First-principles data

Formula; Symmetry; Functional; Remark; Calculated E_g [eV]
Rb3Ca2BiO6; C2/m; DFT-HSE06; -; 3.21
Cs₃CeAc₂Te₆; C2/m; DFT-HSE06; -; 2.39
YAgS₂; R3̄m; DFT-HSE06; -; 3.10
MgPdRh₂O₆; Cmmm; DFT-r2SCAN; -; 0.00
Pr₂NiO₄; Cmce; DFT-HSE06; 4f levels left out; 3.40
Bi₂V₃(PO₄)₆; P1; DFT-HSE06; -; 2.12
BaRh4Se8; C2/m; DFT-HSE06; -; 0.93
Pb3WO6; P21/c; DFT-HSE06; -; 3.05
RbTlHgBr₄; P2₁/m; r2SCAN+rVV10; -; 2.88
Na₃AcBi₂Se₆; C2/m; r2SCAN+rVV10; -; 2.38
SrCu₂O₃; Cmmm; DFT-HSE06; -; 3.18
calcium bromide iodide; P2₁/m; DFT-HSE06; -; 4.83
Na₅CuO₂Te; P4/mmm; DFT-HSE06; -; 2.67
Y6AsP5; C2/m; DFT-HSE06; -; 0.00
K₂TcBr₂F₄; C2/m; DFT-HSE06; -; 3.71
Ca₃Pd₁₂Bi; P4/mmm; DFT-r2SCAN; -; 0.00
C₁₄H₁₄MnN₁₀; P2₁/c; r2SCAN+rVV10; -; 0.76
KTlSiSe₃; C2/m; r2SCAN+rVV10; -; 2.04
KH3Se2O8; P21/c; DFT-r2SCAN; -; 4.50
Ag₃IrF₈; C2; DFT-HSE06; -; 0.34
KInPuCl₅; P1̄; DFT-HSE06; -; 3.28
Ca₃FeAlHf₂SiO₁₂; I4̄2d; r2SCAN+U; -; 3.35
SrZn₂In₂; I4/mmm; DFT-r2SCAN; -; 0.00
KCaCu₂Cl₆; P1̄; DFT-HSE06; -; 0.00